DFT results

We ran r²SCAN on tetragonal Ir₃W₂Mg (P4/mmm, tetragonal) and found that its resistivity–mean free path product along the worst axis is 10.6 ×10⁻¹⁶ Ω m².
When Ba6BiSe2Br3 (C2/m) is calculated with r2SCAN+rVV10, the average Bader volume of Ba is 30.6 Å3, the average Bader volume of Bi is 57.3 Å3, the average Bader volume of Se is 43.0 Å3 and the average Bader volume of Br is 41.5 Å3.
When tetragonal IrLaGeSi₂ (I4mm, tetragonal) is calculated with r²SCAN, the formation enthalpy is -0.86 eV per atom.
When tetragonal AgRu₄Zr₅ (P4/mmm, tetragonal) is calculated with r²SCAN (remark: metallic, and in good metals electrons carry most of the heat), the Pugh's ratio B/G is 2.43, the P-wave velocity VP is 5.38 km/s, the transverse sound velocity is 2.77 km/s, the mean sound velocity vm is 3.10 km/s, the Debye temperature TD is 353 K and the lower limit of lattice thermal conductivity is 0.89 W/m-K.
We ran r2SCAN+rVV10 on monoclinic SnSrS₂ (P2₁/c, monoclinic) and found that its conduction-band effective mass is 0.38 m_e.
When hexagonal Tl₃Y₅ (P6₃/mcm, hexagonal) is calculated with r²SCAN, the yttrium 4d occupation number per atom is 1.9, the normalized first moment of the occupied Y 4d projected density of states about EF is -1.22 eV, the thallium 6s occupation number per atom is 1.3, the normalized first moment of the occupied Tl 6s projected density of states about EF is -6.65 eV, the thallium 6p occupation number per atom is 2.6 and the normalized first moment of the occupied Tl 6p projected density of states about EF is -1.28 eV.
When orthorhombic Co₂VZr (Pnma, orthorhombic) is calculated with r²SCAN, the zirconium 4d occupation number per atom is 3.2, the normalized first moment of the occupied Zr 4d projected density of states about EF is -2.44 eV, the vanadium 3d occupation number per atom is 3.9, the normalized first moment of the occupied V 3d projected density of states about EF is -2.18 eV, the cobalt 3d occupation number per atom is 7.9 and the normalized first moment of the occupied Co 3d projected density of states about EF is -2.12 eV.
When rhombohedral Zn₈MgSr₃ (R3m, rhombohedral) is calculated with r²SCAN, the CIE L* is 89, the a* (CIELAB colour) is 0.00, the CIELAB b* is 0.00 and the colour coordinate C* (CIELAB) is 0.00.
When orthorhombic Zn₅RuTi₆ (Cmmm, orthorhombic) is calculated with r²SCAN, the elastic constant C11 is 257 GPa, the elastic constant C12 is 40.8 GPa, the elastic constant C13 is 115 GPa, the elastic constant C22 is 263 GPa, the elastic constant C23 is 120 GPa and the elastic constant C33 is 181 GPa.
When orthorhombic CdPt₂Ca₂ (Immm, orthorhombic) is calculated with r²SCAN, the calculated VBM–CBM gap is 0.00 eV.
We ran r²SCAN on CaPt4Sn2 (P42/mnm) and found that its DOS(EF) (with SOC) is 0.36 per eV per atom.
When hexagonal Ga₃RhCa₃Ge₂ (P6̄2m, hexagonal) is calculated with r²SCAN, the interband contribution to ε2 at 0.5 eV is 16, the interband contribution to ε2 at 0.75 eV is 9.1, the interband contribution to ε2 at 1 eV is 17, the interband contribution to ε2 at 1.25 eV is 24, the interband contribution to ε2 at 1.5 eV is 25 and the interband contribution to ε2 at 2 eV is 20.
We ran r²SCAN on Ti2IrGa (Cmmm) and found that its formation enthalpy is -0.72 eV per atom.
When monoclinic IrO₂F (Cc, monoclinic) is calculated with r²SCAN, the magnetic moment is 0.00 μB/atom.
When YBiSe3 (P21/m) is calculated with r2SCAN+rVV10, the hole effective mass at 5 degrees from the direction perpendicular to the ab plane is 0.32 m_e, the hole effective mass along the b axis is 1.2 m_e and the hole band mass in a direction inclined at 5° to [100] is 1.8 m_e.
When Rb3SBr (Pnma) is calculated with r2SCAN+rVV10, the Vzz at the S nucleus is 1.28 ×10²¹ V/m², the EFG asymmetry parameter η at the S site is 0.74, the absolute value of the nuclear quadrupole coupling constant of sulfur is 2.14 MHz, the highest-frequency S NQR line is 1.16 MHz, the Vzz at the Br nucleus is 2.92 ×10²¹ V/m² and the EFG asymmetry parameter η at the Br site is 0.93.